DFT (PBEsol) predicts that InMn (No. 191) has a calculated E_gap of 0.00 eV. HSE06+BSE gives SrBa2SeO6 (No. 225) an Eb (lowest direct exciton) of 1.092 eV and an index of refraction at 589 nm (excitons included) of 2.014. hybrid DFT (HSE06) gives SnCs2F3Br (No. 107) (remark: doubtful: it includes the strain energy of another functional's geometry) a formation energy of -2.36 eV atom⁻¹. DFT (PBEsol) predicts that CuAuBa2 (No. 225) (at the lattice parameters of Ca2AuCu) has a lowest zone-center optical phonon frequency (negative if imaginary) of 83.36 1/cm. hybrid DFT (HSE06) gives ZrSi2-type HfSi2 ((010) in-plane biaxial strain of +1.5%, no out-of-plane cell relaxation) a DOS within ~0.2 eV of EF of 0.253 states/eV per atom, an elastic strain energy of 8.313 meV/atom and a mean in-plane stress (negative in compression) of 5.236 GPa. DFT (LDA) predicts that Ru3TaB (No. 221) has a cell volume per atom of 12.8 A^3/atom. DFT (r2SCAN) predicts that HfCuLaS4 (No. 74) has a mass per unit volume of 5.132 g/cm3, a mean nearest-neighbour distance of 2.486 Å, an a-axis lattice constant of 7.506 Å, a cell parameter along the b axis of 7.970 Å, a cell parameter along the c axis of 11.02 Å and a mean La-site bond distance (CN = 6) of 2.835 Å. DFT (LDA) gives SnCdZn2Pd4 (No. 123) a DOS within ~0.2 eV of EF of 0.394 states/eV per atom.